First-principles data

Crystal; System; Method; Remark; Highest harmonic frequency of the guest (host atoms fixed) [cm⁻¹]; 2nd highest guest harmonic frequency in the frozen-host approximation [cm⁻¹]; 3rd highest harmonic eigenfrequency of the guest with the glass immobilised [cm⁻¹]; 4th largest harmonic wavenumber of the guest species with the host immobilized [cm⁻¹]; 5th largest harmonic wavenumber of the guest species with the host immobilized [cm⁻¹]
a-ZrO2; one triplet O2 molecule, at one cell's bottleneck, in a ring of 4 Zr and 4 O atoms, centred 1.43 Å from the nearest atom of the undisturbed glass, closest contact O to O 2.07 Å, at the transition state; r2SCAN+rVV10; "a learned potential made the glass; the search can miss sites where the gas takes an electron or reacts; for the intact gas, which may also react with the glass; the gas is partly an ion, which semilocal DFT favours; some of the gas's spin passes to the glass; a lower path may be missing"; 1100; 450; 360; 350; 320
a-Zr2Al2O7; one N2 molecule, at one cell's bottleneck, in a ring of 3 Al, 2 Zr and 5 O atoms, centred 1.45 Å from the nearest atom of the undisturbed glass, closest contact N to O 2.20 Å, at the transition state; r2SCAN+rVV10; "a learned potential made the glass; bonds of the glass change; for the intact gas, which may also react with the glass; a lower path may be missing"; 2290; 500; 390; 280; 230